First-principles data

Q: What does r²SCAN give for monoclinic SrMg₃Pd in P2₁/m, no. 11?
A: The principal EFG component V_zz at the Sr site is -3.54 ×10²¹ V/m², the EFG asymmetry (Sr) is 0.65, the magnitude of e²qQ/h at the Sr site is 26.1 MHz, the highest Sr NQR frequency is 4.19 MHz, the principal EFG component V_zz at the Pd site is 6.72 ×10²¹ V/m² and the EFG asymmetry (Pd) is 0.02.